Calculated properties

At the DFT-PBEsol level, the (010) surface of O2 Sr1 Zn1 in Pnma (8.3 Å film) shows a surface energy γ of 1.44 J m⁻². According to DFT-r2SCAN, Ag1 Al1 Zr1 in Cmcm has a cell volume per atom of 18.4 Å^3/atom.